Simulation summary

| Formula | Symmetry | System | Method | Mean density of states in a window of roughly ±0.2 eV centred on E$_{F}$ [states/eV per atom] | Spin polarization around the Fermi energy [%] | max. atomic spin moment m$_{s}$ [μ_B] |
|---|---|---|---|---|---|---|
| calcium lanthanum cobalt phosphide CaLaCo$_{4}$P$_{4}$ | P4/mmm | (101) slab, 3.5 Å film | HSEsol | 0.201 | 99.65 | 1.373 |